DFT results

AgCd3Cl8 in No. 12 by HSE06 (remark: without spin-orbit coupling) => average in-plane electron effective mass (HSE06) 1.29 m0